DFT results

When the (112) surface of PdAlTe2 (I-42d) is calculated with r2SCAN+rVV10, the surface energy γ is 0.15 J/m2.